Calculated properties

PBEsol run on Rh (Fm-3m), W on Rh's site at the 1/2⟨110⟩ edge dislocation, Burgers vector 1/2⟨110⟩, line along ⟨112⟩, glide plane (111), one defect per 9.3 Å of line finished: nearest-neighbor distance of W at the dislocation core = 2.61 angstrom, Löwdin atomic charge of W at the dislocation core = 0.30 e, distance of the lowest-energy site from the dislocation core centre = 4.3 angstrom, excess Voronoi volume of the lowest-energy site, evaluated in the undecorated dislocation core = 4.8 %